Simulation summary

According to HSE06, Mg at the Al position neighboring Si at the Al position (MgAl–SiAl) in aluminium nitride (AlN) (charge +1, spin 1/2, about C1 symmetry, nucleus: Al with 4 N at 1.89 to 1.90 Å, 2.87 Å from the atom with the most spin) (remark: rough, as it's sensitive to the k-mesh; the isotropic part lacks core polarization) has an isotropic ²⁷Al hyperfine coupling a of 8.79 MHz and an axial ²⁷Al hyperfine coupling b (A∥ = a + 2b) of 0.44 MHz.
According to PBEsol on HSE06 geometries, La at the Al position neighboring an O-site vacancy (LaAl–VO) in alpha-aluminum(III) oxide (R$\bar{3}$c) (charge -1, spin 1/2, about C1 symmetry, nucleus: Al with 5 O at 1.85 to 2.08 Å, 2.85 Å from the atom with the most spin) (remark: the isotropic part lacks core polarization) has an isotropic ²⁷Al hyperfine coupling a of 226 MHz and an axial ²⁷Al hyperfine coupling b (A∥ = a + 2b) of 8.37 MHz.